Simulation summary

We ran r²SCAN+rVV10 on the band of the Si-O stretch of OH bonded to Si and Zr (one mode per cell) at the reacting site after the step O-SiMe3* + ZrCl4 → O-ZrCl3* + SiMe3Cl (earlier: SiMe3(NMe2) binds at O-H and loses NMe2 as HNMe2) on low-cristobalite SiO₂(101) (single-silanol coverage: 4.9 nm⁻²) (slab model with a cell area of 1.6 nm²) (remark: not checked against measurements; the product may have lower forms; less sure, as it couples to atoms that were held) and found that its IR intensity per cell with the field normal to the surface is 24 km/mol.